DFT results

| Crystal | Space group | Functional | Enthalpy of formation [eV/atom] |
|---|---|---|---|
| Sn5Sr6N2 | Pmmn | DFT (r2SCAN) | -0.7 |